Crystal  Space group  System  Functional  Remark  Result
RhSi  Pnma  interstitial C, another low site, C next to 3 Si and 2 Rh, 1.43 Å from the nearest ideal Rh site  r²SCAN  -  QTAIM atomic charge q(C) -2.01 e; QTAIM atomic basin volume of C 11.6 Å³
Fd-3m silicon host with sulfur impurities at 3.12% occupancy of the Si site (1.5×10²¹ cm⁻³)  -  periodic array of neutral dopants, at the undoped r2SCAN lattice, site symmetry -43m  r²SCAN  not checked against measurements  average S nearest-neighbor distance 2.458 Å; S displacement from the substitutional site 0.00 Å; mean NN distance d$_{NN}$ of the replaced atom (undoped host) 2.357 Å
gas-phase reaction Ga(Me-amd)3 + H2O → Ga(OH)(Me-amd)2 + HMe-amd  -  Me-amd: N,N'-dimethylacetamidinato  ωB97M-V//PBE0-D3(BJ)  not checked against measurements  Gibbs free energy of reaction at 298 K and 1 bar -13 kJ mol⁻¹; Gibbs free energy of reaction at 500 K and 1 bar -26 kJ mol⁻¹; Gibbs free energy of reaction at 700 K and 1 bar -40 kJ mol⁻¹
amorphous phase of In-Ga-Zn-O with 2:1:1 cation stoichiometry  -  O atom (bonded to 3 In and 1 Ga at 1.92 to 2.39 Å), defect-free, quenched sample 8  HSE06 on r²SCAN geometries  such values missed their lab check; a learned potential made the glass  oxygen-17 quadrupolar coupling C_Q 2.79 MHz
NbN (niobium(III) nitride)  Fm$\bar{3}$m  in compression along [111], other stresses relaxed  r²SCAN  in r2SCAN the structure is unstable, or nearly so, even before it's strained  true compressive stress at 12% compression 32.3 GPa; true compressive stress at 14% compression 34.6 GPa; true compressive stress at 16% compression 36.0 GPa; true compressive stress at 17.3% compression 36.5 GPa; true compressive stress at 18% compression 36.5 GPa; true compressive stress at 19% compression 35.6 GPa
a-InGaZnO$_4$ obtained at a quenching rate of 3 K ps⁻¹  -  O atom (bonded to 2 In, 1 Ga and 1 Zn; to 2 In and 1 Ga without the defect; 2.90 Å from the defect) at an O vacancy (charge 0; the missing O was bonded to 2 In and 2 Zn; nearest metals In at 1.9 Å, In at 1.9 Å, Zn at 2.2 Å, Zn at 2.3 Å and Ga at 3.4 Å)  LAK on r²SCAN geometries  such values missed their lab check; a learned potential made the glass; the sign means little, as η is near 1  oxygen-17 quadrupolar coupling C_Q -2.65 MHz
4H-SiC:In (P63mc, 0.781% of C sites, [In] = 3.8×10²⁰ cm⁻³)  -  periodic array of neutral dopants, site beside 4 Si (hexagonal), at the undoped r2SCAN lattice, site symmetry 3m, no spin-orbit coupling  TASK on r²SCAN geometries  not checked against measurements; another form is close in energy, and other methods may prefer it  calculated band centre of the majority-spin In p impurity band in the band gap above the VBM 1.29 eV; calculated lowest energy of the majority-spin In p-like state in the forbidden gap, measured from the valence-band maximum 1.10 eV; calculated upper edge of the majority-spin In p in-gap level relative to the VBM 1.60 eV; majority-spin In p gap-state occupancy 100 %; In character of the majority-spin In p level in the band gap 32 %
interstitial H$_2$ in amorphous Ga-Zn-O (Ga:Zn = 2:1)  -  mean over sites beside voids  HSE06 + transition-state theory with r²SCAN prefactors  a learned potential made the glass; not checked against measurements  log10(Γ/s⁻¹) of the minimum-barrier H$_2$ → H(metal) + hydroxyl transition, q = 0, T = 100 °C 2.4
atomic Cl adsorbed on Si-terminated CoSi2(111) precovered with 2.7 Me-amd per nm²  -  1.49 nm² cell, Me-amd: N,N'-dimethylacetamidinate  r²SCAN+rVV10//rev-vdW-DF2  the same calculation in rev-vdW-DF2 missed its lab check on clean surfaces; the layer rearranges into a lower form than its reference; the layer has a lower arrangement that the search missed  adsorption energy (negative values indicate binding) -3.79 eV
non-crystalline In-Zn oxide of metal composition In:Zn = 1:1  -  O atom (bonded to 4 Zn; 3.16 Å from the defect) at interstitial H (charge -1; as H on metal; nearest metals In at 1.8 Å, In at 2.7 Å, Zn at 2.9 Å, In at 2.9 Å and Zn at 3.5 Å)  LAK on r²SCAN geometries  such values missed their lab check; a learned potential made the glass; the structure isn't a minimum in HSE06; usually not the lowest form at this charge; the sign means little, as η is near 1  oxygen-17 quadrupolar coupling C_Q 2.15 MHz
vacuum-separated HfO$_2$ (211) slab containing 5 cation planes and constructed from the antipolar orthorhombic structure (space group Pbca)  -  indexed on a 10.0 × 5.2 × 5.0 Å cell, with 3 HF taken up on each face per 89 Å² cell  r²SCAN+rVV10  the same calculation in HSE06 missed its lab check; sensitive to the arrangement of H; the k-mesh can miss a band edge  ionisation potential from the bulk valence band maximum averaged over the two faces 8.04 eV
ScAl  Pm-3m  Cd migration by the vacancy mechanism, on Al's site, paired with a vacancy of Al  PBEsol on r²SCAN geometries  not checked against measurements; the whole cell distorts, so it may depend on the cell's size; an upper bound; activation energies built on it missed their lab check  migration energy for three-dimensional diffusion 2.62 eV; maximum saddle-point energy of the dopant-moving jumps, with the lowest dopant–vacancy pair as zero 2.42 eV
reaction Ru(CH3)Cp(CO)2* → Ru(cyclo[CCHCHCHCH])(CH3)(CO)2* + H* on Ru(0001) precovered with 10.1 O per nm²  -  1.59 nm² cell  rev-vdW-DF2  -  C-H separation at the saddle point for the dissociating bond 1.73 Å; magnitude of the imaginary vibrational wavenumber at the saddle point, slab kept rigid 815 cm^-1; net Bader charge of the adsorbate at the transition state 0.04 e; ZPE correction to E$_a$,fwd -0.20 eV
boron interstitial in the subsurface region of NbSi$_2$(10$\bar{1}$2) (Si-terminated)  -  1.0 B atoms/nm², most stable site 2.15 to 4.3 Å deep  BEEF-vdW on rescaled rev-vdW-DF2 geometries  the same calculation in rev-vdW-DF2 missed its lab check on pure metals  reaction energy ΔE for BH$_3$(g) → absorbed B + 3/2 H$_2$(g) (ΔE < 0 exothermic) -0.57 eV; energy referenced to boron adsorbed on the surface 0.44 eV
non-crystalline In-Zn oxide of metal composition In:Zn = 2:1  -  O atom (bonded to 4 In; 3.02 Å from the defect) at an O vacancy (charge +2; the missing O was bonded to 3 In and 1 Zn; nearest metals In at 2.3 Å, In at 2.3 Å, In at 2.6 Å, Zn at 2.7 Å and In at 3.3 Å)  LAK on r²SCAN geometries  such values missed their lab check; a learned potential made the glass; includes a lasting rearrangement of the glass  oxygen-17 quadrupolar coupling C_Q 3.41 MHz
reaction RuCl2(CO)3* → RuCl2(CO)2* + CO* on Ru/Si-terminated CsCl-type RuSi(110) precovered with 6.2 CH3 per nm²  -  0.97 nm² cell  RPBE//rev-vdW-DF2  the surface itself rearranges; the layer rearranges into a higher form than its reference, and a lower one may exist  transition-state energy relative to the gas-phase reactant 2.34 eV; difference in gas-referenced transition-state energy between the covered and clean surfaces (covered − clean) 3.17 eV
non-crystalline Ga-Zn oxide of metal composition Ga:Zn = 1:1  -  Zn atom (neighbours O at 1.87, 1.95, 1.97 and 2.45 Å; nearest metal Zn at 2.74 Å; 2.5 Å from the defect) at an O vacancy (charge +2; the missing O was bonded to 4 Zn; nearest metals Zn at 2.3 Å, Zn at 2.5 Å, Zn at 2.7 Å, Zn at 2.7 Å and Ga at 3.3 Å)  LAK on r²SCAN geometries  such values missed their lab check; a learned potential made the glass  ⁶⁷Zn quadrupole coupling C_Q (eQV_zz/h) 46.4 MHz; η$_Q$ 0.51
O-precovered Rh(111) (11.9 O per nm²) with adsorbed OOH  -  1.01 nm² cell  rev-vdW-DF2  the layer rearranges into a higher form than its reference, and a lower one may exist; an adsorbed state may be short-lived  shortest O–Rh bond length between adsorbate and surface 2.08 Å; length of the O–O bond in the adsorbed state 1.46 Å; O–H bond distance in the adsorbate 0.98 Å
interstitial hydrogen near the interface between amorphous Al$_2$O$_3$ and bixbyite In$_2$O$_3$(001)  -  7.3 Å into the bixbyite In2O3 from interface 1, bonded to 1 O at charge +1, bonded to 2 In at charge -1, Fermi level at the VBM of bixbyite In2O3, against H2 molecules  HSE06  one site in one model; its depth differs with its charge; not checked against measurements  formation energy of the +1 charge state -2.72 eV
a single Na adatom on Pd(100)  -  -  RPBE  the same calculation in r2SCAN+rVV10 missed its lab check on metal adatoms; the slab's magnetism may be an artefact  adatom adsorption energy, E$_{ads}$ = E(slab+atom) − E(slab) − E(atom) -2.262 eV
O-deficient site (V_O) with 2 H added, close to the a-HfO$_2$/a-SiO$_2$ interface  -  2.7 Å into the amorphous HfO2 from interface 1  r²SCAN  one site in one model; the same calculation in HSE06 missed its lab check  +2/0 CTL referenced to the VBM of amorphous HfO$_2$ 2.88 eV
a (111) superlattice of perovskite SrZrO3 and BaZrO3  -  3 and 1 cation planes in turn, stress-free, space group P21, pseudocubic axes a ≤ b ≤ c  LDA  not checked against measurements; the cell is polar, so this may be a frozen ferroelectric's response  ionic polarization P$_{ion}$ (nominal charges) 1.5 μC/cm²
the aqueous cleavage of the Si-N bond of SiH(OH)2-NHSiH3 (a cluster model of silicon nitride) by F⁻ with NH4⁺  -  3 further explicit waters, etchant at 1 mol/L, its parts already together, associative path  ωB97M-V/SMD//B3LYP-D4  this method missed its lab check  ΔG of the product complex vs. separated reactants (25 °C) -8.0 kJ mol⁻¹
HfC (hafnium(IV) carbide)  Fm$\bar{3}$m  cadmium diffusing by the vacancy mechanism, on C's site, paired with a vacancy of C  r²SCAN  -  QTAIM (Bader) net atomic charge of Cd at the saddle point -0.46 e; magnetic moment of Cd at the transition state 0 μB; saddle-point relaxation volume 23.1 Å³; d$_{min}$(Cd-C) at the TS 2.29 Å; d$_{min}$(Cd-Hf) at the TS 2.57 Å